We ran HSE06+D3(BJ) on 1T-NbS₂ and found that its volume is 17.7 Å3/atom.